Simulation summary

monoclinic VMn2Se4 [C2/m, #12] | r²SCAN | averaged Mn self-IFC 90 N/m | averaged V self-IFC 101 N/m | averaged Se self-IFC 96 N/m